CaN2O8Sn [C2/m, #12]
functional: r2SCAN meta-GGA
remark: without LO-TO splitting
highest optical phonon frequency at Γ: 1142 cm-1

CsC4N3 [P-1]
functional: DFT (PBEsol)
ε_s: 4

Rh2TiV3 [P4mm, #99]
functional: PET-OMat-S (machine-learned potential)
formation energy per atom: -0.3 eV/atom

AuCuAl2Se4 [I-4], +1.12% shear strain between [100] and [001]
functional: rev-vdW-DF2
E_strain: -0.032 meV/atom
stress in shear: 0.146 GPa

HfTa2W3 [Cmmm, #65]
functional: HISS+SOC
D(E) averaged from about 0.2 eV below to about 0.2 eV above E_F: 0.703 states/eV per atom

ScAl3N4 [P3m1]
functional: HSE06 hybrid DFT
computed E_gap: 4.2 eV

Ba2Cl2MnO2 [I4/mmm, #139], on the lattice of Sr2MnO2Cl2
functional: PBEsol+SOC
D(E) averaged from about 0.2 eV below to about 0.2 eV above E_F: 0.308 states/eV per atom
highest spin moment of any atom: 4.010 Bohr magnetons
magnitude of the largest atomic orbital magnetic moment: 0.011 Bohr magnetons

Lu6TeS12 [R-3], on the lattice of Sc6TeS12
functional: DFT (PBEsol)
mean nearest-neighbor separation: 2.540 Å
average distance from the Lu site to its 7 nearest neighbors: 2.664 Å